Crystal	Symmetry	Case	measured	Method	Remark	Result
Ca₅Ir₃O₁₂	P6̄2m	substitutional Bi impurity at the Ir site, 1 in 6	-	DFT (PBEsol)	-	substitution energy -0.47 eV
Ta4NbC5	I4/m, tetragonal	-	-	r2SCAN meta-GGA	-	formation energy -0.73 eV/atom
NaB6C	Amm2	-	-	PET-MAD-S 1.6 (machine-learned potential)	-	shear modulus (Hill average) 176.0 GPa; Young's modulus (Hill average) 401.9 GPa; highest zone-centre vibration of the computed cell 1357 cm⁻¹; Poisson's ratio (Hill average) 0.141; longitudinal speed of sound in a polycrystal 12.74 km/s; transverse speed of sound in a polycrystal 8.234 km/s
Mg7In2	P-31m, trigonal	-	-	r2SCAN meta-GGA	doubtful	density of states within about 0.2 eV of the Fermi level 0.313 states/eV per atom
LiCd2GaSe2S2	Fmm2, orthorhombic	-	-	DFT (PBEsol)	-	volume 23.9 Å³/atom
Mn3Si4	I4/mmm, tetragonal	Ge-on-Si substitution (Ge_Si) (next to 8 Mn and 6 Si), 1 of 20 replaced	-	r2SCAN meta-GGA	doubtful: the cells may be in different spin or electronic states, so their differences needn't come from the stated change	density of states within about 0.4 eV of the Fermi level 0.341 states/eV per atom; spin polarisation near the Fermi level -45.98 %; net spin moment of the cell 4.042 μB; largest spin moment on one atom 1.225 μB
Ba3Sc2O6	I4/mmm, tetragonal	-	-	DFT (PBEsol)	-	computed band gap 2.03 eV
Sb2Se3	P2_1/c, monoclinic	-	Sb2Se3 (orthorhombic, Pnma): band gap = 1.2 eV (0 K, approximate)	HSE06+D3(BJ)	-	computed band gap 1.28 eV
Ta2Ru3Al	P4/mmm, tetragonal	(101)-oriented surface, 5.9 Å slab	-	r2SCAN meta-GGA	-	work function 3.86 eV
E-phase TiNiSi	-	neutral Si vacancy (V_Si), supercell of 24 atoms	-	r2SCAN meta-GGA	-	density of states within about 0.4 eV of the Fermi level 0.628 states/eV per atom
ThNI	-	Br substituting for I in a sheet, 25% Br	-	r2SCAN meta-GGA	-	computed widest gap near the Fermi level 3.149 eV; computed gap between filled and empty levels 3.149 eV
PtAuGa2	P-3m1, trigonal	-	-	DFT (PBEsol)	-	density of states within about 0.4 eV of the Fermi level 0.368 states/eV per atom; shear modulus (Hill average) 22.69 GPa; Young's modulus (Hill average) 64.22 GPa; elastic constant C11 130.6 GPa; elastic constant C12 123.0 GPa; elastic constant C13 91.38 GPa